Within r2SCAN meta-GGA, Ba<sub>3</sub>LaO<sub>9</sub>Ti<sub>2</sub> in P-3m1 is found to have a magnetisation of 0.051 T and a spin polarisation at Fermi level of -100 %.

AlMo<sub>4</sub>Ti in C2/m was studied in r2SCAN meta-GGA, where its quadrupole coupling size (Al) equals 3.39 MHz and its highest NQR line (Al) equals 0.934 MHz.

NpTe<sub>6</sub>Tl<sub>3</sub>Y<sub>2</sub> in C2/m was studied in r²SCAN+rVV10, where its electron density of states mass equals 2.8 m_e, its effective density of conduction states at 300 K equals 1.1e+20 per cm³, its distance to the next conduction band of its spin equals 0.10 eV, its hole mass equals 0.29 m_e, its hole density of states mass equals 0.28 m_e and its effective density of valence states at 300 K equals 3.8e+18 per cm³.

Within HSE06 hybrid DFT, F<sub>7</sub>PuTi in P2<sub>1</sub> is found to have a theoretical band gap of 2.2 eV.

Within HSE06 hybrid DFT, Ba<sub>5</sub>I<sub>4</sub>Pd in C2/m is found to have a theoretical band gap of 0.0 eV.

Bi<sub>3</sub>CeS<sub>8</sub>Tl<sub>4</sub> in R-3m was studied in r²SCAN+rVV10, where its theoretical band gap with spin-orbit coupling equals 0.00 eV.

Within HSE06 hybrid DFT, Ba<sub>2</sub>Co<sub>2</sub>F<sub>11</sub> in P3<sub>2</sub> is found to have a theoretical band gap of 4.0 eV.

Within r2SCAN meta-GGA, As<sub>2</sub>CsRh<sub>2</sub> in I4/mmm is found to have an electrons per atom (filled shells, Cs 5p) of 5.9, a band centre from the Fermi level (filled shells, Cs 5p) of -10.09 eV, an electrons per atom (filled shells, Rh 4d) of 8.2, a band centre from the Fermi level (filled shells, Rh 4d) of -3.46 eV, an electrons per atom (filled shells, As 4s) of 1.7 and a band centre from the Fermi level (filled shells, As 4s) of -11.94 eV.

C<sub>5</sub>Ti<sub>5</sub>V in C2/m was studied in r2SCAN meta-GGA, where its colour CIELAB (L*) equals 74, its colour CIELAB (a*) equals 2, its colour CIELAB (b*) equals 1 and its colour CIELAB (C*) equals 2.

Within r2SCAN meta-GGA, TiVZn4 in P4/mmm is found to have an energy of formation of -0.1 eV per atom.

Within r2SCAN meta-GGA, Pd<sub>6</sub>RuV<sub>2</sub> in C2/m is found to have an electrons per atom (filled shells, V 3d) of 3.7, a band centre from the Fermi level (filled shells, V 3d) of -2.07 eV, an electrons per atom (filled shells, Ru 4d) of 7.3, a band centre from the Fermi level (filled shells, Ru 4d) of -2.78 eV, an electrons per atom (filled shells, Pd 4d) of 9.2 and a band centre from the Fermi level (filled shells, Pd 4d) of -3.23 eV.

Na<sub>2</sub>Se<sub>2</sub>TeZr in C2/m was studied in r²SCAN+rVV10 shifted to the HSE06 gap, where its refractive index at long wavelengths equals 2.71, its electronic permittivity equals 7.34, its refractive index at 589 nm equals 3.50, its birefringence at long wavelengths equals 0.228, its birefringence at 589 nm equals 0.521 and its onset of direct absorption at 1 per μm equals 2.08 eV.

Within r2SCAN meta-GGA, CuIrTi in Cmcm is found to have an absorption of a small sphere in water (400 to 700 nm) of 11 μm²/μm³ and an absorption of a small sphere in water (700 to 1350 nm) of 5.1 μm²/μm³.

Within r²SCAN+U+rVV10, rubidium copper trichloride in C2/c is found to have a mean Bader basin volume (Rb) of 27.5 Å³, a mean Bader basin volume (Cu) of 10.5 Å³ and a mean Bader basin volume (Cl) of 28.6 Å³.

Within r2SCAN meta-GGA, CrTa<sub>5</sub> in C2/m is found to have a net moment of 0.0 μB per atom.

magnesium pyrovanadate in C2/m was studied in r2SCAN meta-GGA, where its bulk over shear modulus equals 2.52, its longitudinal sound speed equals 7.27 km/s, its transverse sound speed equals 3.70 km/s, its mean sound speed equals 4.15 km/s, its Debye temperature equals 539 K and its minimum lattice thermal conductivity equals 1.6 W/(m K).

YLF (YLF) was studied in r²SCAN shifted to the HSE06 gap, where its onset of direct absorption at 1 per μm equals 10.36 eV, its theoretical onset above band gap equals 0.02 eV, its onset of direct absorption at 10 per μm equals 10.41 eV, its direct absorption at 589 nm equals 0.00 per μm and its efficiency of an ideal solar cell 0.5 μm thick by direct absorption equals 0.0 %.

HfMgZn<sub>2</sub> in P4/mmm was studied in r2SCAN meta-GGA, where its states at the Fermi level per eV per atom of its element (Hf 5d) equals 1.10 and its states at the Fermi level per eV per atom of its element (Zn 3d) equals 0.013.

Within r2SCAN meta-GGA, Ni<sub>3</sub>Si<sub>5</sub>Tb<sub>2</sub> in Ibam is found to have a mean Bader basin volume (Tb) of 15.6 Å³, a mean Bader basin volume (Ni) of 14.2 Å³ and a mean Bader basin volume (Si) of 15.1 Å³.

Cu<sub>2</sub>MgZn in Fm-3m was studied in r2SCAN meta-GGA, where its interband ε2 (0.5 eV) equals 50, its interband ε2 (0.75 eV) equals 9.8, its interband ε2 (1 eV) equals 3.7, its interband ε2 (1.25 eV) equals 1.8, its interband ε2 (1.5 eV) equals 1.0 and its interband ε2 (2 eV) equals 2.7.

Within HSE06 hybrid DFT, CoGeTe3 in R-3 is found to have a theoretical least direct gap of 1.27 eV, a theoretical band gap with spin-orbit coupling of 0.47 eV and a theoretical least direct gap with spin-orbit coupling of 1.18 eV.

Within r2SCAN meta-GGA, Rh5AuIn4 in P4/mmm is found to have a shear modulus of 65.9 GPa, a Young's modulus of 176 GPa, a Poisson ratio of 0.33, a density of 11.9 g/cm³, a hydrostatic bulk modulus of 175 GPa and a universal anisotropy index of 0.92.

Nb2ZnIn in P4/mmm was studied in r2SCAN meta-GGA, where its quadrupole coupling size (Zn) equals 18.9 MHz, its highest NQR line (Zn) equals 5.67 MHz, its field gradient Vzz (In) equals -14.8 ×10²¹ V/m², its field gradient's asymmetry (In) equals 0.00, its quadrupole coupling size (In) equals 276 MHz and its highest NQR line (In) equals 45.9 MHz.

Within HSE06 hybrid DFT, Y5BiSe5 in C2/m is found to have a theoretical band gap of 0.0 eV.